Pd2Cu2Sn [C2/m] / PBEsol / compression modulus: 158 GPa
PdZn8 [No. 139] / MACE-MPA-0 (machine-learned potential) (remark: without LO-TO splitting) / highest optical phonon frequency at Γ: 150 cm⁻¹
TiBi2AlO6 [No. 146] / PBEsol / density ρ: 8.420 g/cm3 / ⟨dNN⟩: 2.002 Å / lattice parameter along the a axis: 5.515 Å / lattice parameter c: 13.23 Å / average distance from the Al site to its 6 nearest neighbors: 1.926 Å
SrCaF4 [No. 123] / r2SCAN / volume per atom: 14.8 Å3/atom
Y4PSe2S [No. 10] / MACE-MPA-0 (machine-learned potential) / compression modulus: 76 GPa
Y2S2Te [No. 139] / PBEsol / lowest optical phonon frequency at Γ (imaginary shown as negative): -45.82 cm⁻¹ / strong-absorption onset (α = 10 μm⁻¹): 1.554 eV / power reflection coefficient at 589 nm: 32.28 % / index of refraction n for 589 nm light: 3.542 / imaginary refractive index (589 nm): 0.540 / index of refraction n for 193 nm light: 1.555
NaNCO [No. 8] / r2SCAN+rVV10 / calculated Eg: 5.08 eV
Cd2Hg3S2Te3 [No. 44], at 3 GPa / r2SCAN / maximum distance from Hg to its first-shell neighbors: 3.094 Å / ΔV/V: -4.933 %